Crystal & Symmetry & Case & Theory & Result & experiment \\
\hline
Li2MgAs2 & P63mc & - & r2SCAN+rVV10 & volume 19.7 Å³ per atom & - \\
Ag$_3$GaI$_4$ & P2$_1$/m & - & r2SCAN+rVV10 & net moment 0.00 μB per atom & - \\
PtTiF$_4$ & P4/nmm & - & r2SCAN+U & energy of formation -2.63 eV per atom & - \\
Sc$_2$Ti$_2$O$_7$ & C2/m & - & r²SCAN & volume 12.0 Å³ per atom & - \\
ZnScN & I4/mmm & - & r²SCAN & volume 13.7 Å³ per atom & - \\
NiFeHTeO$_6$ & P2$_1$ & - & r2SCAN+U & volume 9.8 Å³ per atom & - \\
Be$_2$Ni$_5$Mn$_4$Al$_2$Ge$_5$O$_{24}$ & P1 & - & r²SCAN & volume 10.1 Å³ per atom & - \\
Y$_3$Co$_{13}$Al$_2$ & Cmmm & u: 6.9, double counting: fixed, bands: r2scan, kelvin: 600 & r2SCAN+DMFT at 600 K with U = 6.9 eV and a fixed double counting, paramagnetic & paramagnet's gap by DMFT 0.0 eV; paramagnet's largest lasting local moment along one axis by DMFT 0.75 μB; largest instantaneous local moment along one axis by DMFT 1.55 μB & - \\
Ba$_3$CS & C2/m & - & r²SCAN & volume 40.9 Å³ per atom & - \\
TiO$_2$(10$\bar{1}$) surface & C2 & - & r²SCAN & surface energy 0.83 J/m² & TiO2 (rutile, P42/mnm): mean surface energy = 2.2 J/m² (calorimetry) \\
α-quartz GeO2 & P3121 & - & r²SCAN & bulk modulus 41 GPa & bulk modulus = 39.1 GPa (quartz structure, isothermal, neutron diffraction compression) \\
Ti2Se5 & P21/m & - & r2SCAN+rVV10 & volume 22.1 Å³ per atom & - \\
Cu$_2$ZrO$_4$ & I4$_1$/a & - & HSE & largest atomic moment 0.70 μB; magnetisation 0.33 T & - \\
V$_{11}$As$_{12}$ & R$\bar{3}$ & - & r²SCAN & computed band gap 0.00 eV & - \\
Ce3EuErN5 & Cm & - & r²SCAN & energy of formation -1.68 eV per atom & - \\
ZnWN$_2$(11$\bar{2}$0) surface & R3m & - & r²SCAN & surface energy 2.55 J/m² & - \\
SbAsTe2Se & R3m & - & r2SCAN+rVV10 & energy of formation -0.11 eV per atom & - \\
orthorhombic LaFeO$_3$ & Pnma & - & r2SCAN+U & net moment 0.00 μB per atom & saturation moment per atom = 0.0088 μB (orthorhombic perovskite, single crystal, in a saturating field, weak ferromagnetic moment of canted antiferromagnet, bulk) \\
Cu$_2$P$_2$O$_7$ & P$\bar{1}$ & - & r2SCAN+rVV10 & bulk modulus 74 GPa & - \\
Nb$_2$Mn$_3$Al & P6$_3$/mmc & - & r²SCAN & largest atomic moment 2.83 μB; magnetisation 0.00 T; size of the spin polarisation at Fermi level 0.00 %; lead of parallel spins over the best other order -185 meV per magnetic atom & - \\
hexagonal Mn3Sn & P63/mmc & - & r²SCAN & density 7.13 g/cm³; energy above competing phases 17 meV/atom; cohesive energy 3.28 eV/atom; states at Fermi level 0.73 per eV per atom & - \\
InOF & Pmmn & - & r2SCAN+rVV10 & density 6.51 g/cm³; energy above competing phases 70 meV/atom; cohesive energy 4.41 eV/atom & InOF (Fddd): density = 6.6 g/cm³ \\
SrMnVO$_5$ & C2/c & - & r2SCAN+U & largest atomic moment 3.19 μB; magnetisation 0.00 T; lead of parallel spins over the best other order -2 meV per magnetic atom & - \\
Ru2O5 & Pnma & - & r²SCAN & energy of formation -1.02 eV per atom & - \\
La$_2$MnCo$_{17}$Ge$_4$Si$_4$ & Fmmm & - & r²SCAN & shear modulus 70 GPa; Young's modulus 185 GPa & - \\
Ca$_3$ZrO$_5$ & Pnnm & - & r²SCAN & computed band gap 3.20 eV & - \\
Sr$_2$NbO$_4$ & I4/mmm & - & r²SCAN & largest atomic moment 0.29 μB; magnetisation 0.00 T; size of the spin polarisation at Fermi level 0.00 %; lead of parallel spins over the best other order -6.1 meV per magnetic atom & - \\
Y$_2$ReC$_2$ & Pnma & - & r²SCAN & net moment 0.00 μB per atom & - \\
CoTiO$_3$ & R3c & - & HSE & mean altermagnetic splitting in HSE06 0.029 eV & - \\
Fe4S3 & Cmcm & - & r2SCAN+rVV10 & net moment 0.00 μB per atom & - \\
CuGa$_3$O$_5$ & P2$_1$/m & - & r²SCAN & volume 10.8 Å³ per atom & - \\
Ga$_2$SiTe$_5$ & P2$_1$ & - & r2SCAN+rVV10 & volume 31.6 Å³ per atom & - \\